Calculated properties

[r²SCAN with HSE06 band edges] trigonal ordered Rb0.5Na0.5ZnP in P-3m1, #164, Mn substituting for Zn (MnZn), at the chemical potential limit most favorable to the defect: ΔEf(q = 0) with the Fermi energy at the VBM = 0.96 eV
[GW (G₀W₀@r²SCAN)] orthorhombic NaLa(CO3)2 in Pmc2_1, #26: calculated electronic band gap = 7.98 eV
[r²SCAN] orthorhombic Ag2GeS3 in Cmc2_1, #36: polaron-renormalised hole mass = 1.3 m0
[HSE06+SOC] monoclinic Ba2ZnO3 in C2/c, #15, mobile electrons: peak relaxation-time-normalized power factor at 900 K with S at least 100 μV K⁻¹ in absolute value = 26 ×10¹⁰ W/(m K² s)
[r²SCAN] cubic Ti6RhZn in Pm-3, #200: TC = 58 K
[r²SCAN] SrRhPt2Ga4 in R-3m: EFG tensor eigenvalue Vzz for Pt = 0.55 ×10²¹ V/m², ηQ(Pt) = 0.00
[r²SCAN] LaMg2Au2Zn2 in R-3m: EFG tensor eigenvalue Vzz for Au = 21.6 ×10²¹ V/m²
[r²SCAN with HSE06 band edges] rhombohedral Ba2Mg(BO3)2 in R-3m, #166, Mg-on-Ba antisite defect (MgBa), at the chemical potential limit most favorable to the defect: formation energy for EF in the middle of the band gap = 1.95 eV
[HSE06] tetragonal NaSr2AmTi4O12 in P-42m, #111: calculated smallest valence-to-conduction band separation at the same k-point = 3.00 eV
[r²SCAN] Cs2NaCu2Cl6 in C2/m: spin stiffness D = 79 meV Å², exchange stiffness constant = 0.10 pJ/m
[r²SCAN+SOC] orthorhombic Ta6VMn5 in Cmmm, #65: V orbital moment for magnetization along the c axis = -0.084 Bohr magnetons, m_orb(V) for M ∥ a = -0.075 Bohr magnetons
[r²SCAN+rVV10] cubic ZrO2(111) grown on rhombohedral Sb2TeSe2(0001): interface dipole (ID) = 0.00 eV
[r²SCAN] Ru2IrGa3 in P4/mmm: EFG tensor eigenvalue Vzz for Ir = -4.91 ×10²¹ V/m², ηQ(Ir) = 0.00
[r²SCAN] CaTaNbIr2 in I-4m2, 193Ir Mössbauer spectrum: electric quadrupole splitting at the iridium nucleus = -4.15 mm/s, EFG tensor eigenvalue Vzz for Ir = -26.9 ×10²¹ V/m², ηQ(Ir) = 0.07
[HSE06] antiperovskite Sm3AlC, holes: S (600 K, doping 1e+18 cm⁻³) = 21 uV/K, S (600 K, doping 1e+19 cm⁻³) = 23 uV/K, S (600 K, doping 1e+20 cm⁻³) = 44 uV/K, S (600 K, doping 1e+21 cm⁻³) = 112 uV/K
[r²SCAN] orthorhombic La2Pt3Al5 in Ibam, #72: ηQ(La) = 0.03
[r²SCAN] Heusler Co2MnSi: energy of the lowest plasmon mode = 19.23 eV
[r²SCAN with HSE06 band edges] trigonal BaZnO2 (barium zincate) in P3_121, #152, F substituting for O (FO), at the chemical potential limit most favorable to the defect (remark: further charges may be stable): formation energy for EF in the middle of the band gap = 0.22 eV
[r²SCAN] orthorhombic Ca2IrB10 in Pbam, #55: EFG tensor eigenvalue Vzz for Ir = -28.4 ×10²¹ V/m², ηQ(Ir) = 0.86
[r²SCAN] GdPtGe2 in Immm: EFG tensor eigenvalue Vzz for Pt = 7.35 ×10²¹ V/m², ηQ(Pt) = 0.93
[r²SCAN] tetragonal La5InSn2 in I4/mcm, #140: EFG tensor eigenvalue Vzz for Sn = -7.50 ×10²¹ V/m², ηQ(Sn) = 0.85
[r²SCAN+rVV10] monoclinic Y4IrTe2S in P2/m, #10: EFG tensor eigenvalue Vzz for Ir = -28.8 ×10²¹ V/m², ηQ(Ir) = 0.29, Ir quadrupolar coupling constant CQ (absolute value) = 568 MHz, maximum iridium nuclear quadrupole resonance (NQR) frequency = 288 MHz
[r²SCAN] orthorhombic YNi2Si in Pnma, #62, neutral Si vacancy (VSi), Si-rich conditions (remark: ends as Ni on Si's site beside a vacancy of Ni): change in total magnetization = 0.0 Bohr magnetons
[r²SCAN] tetragonal Pd4Pt in I4/m, #87: spin stiffness D = 904 meV Å², exchange stiffness constant = 11 pJ/m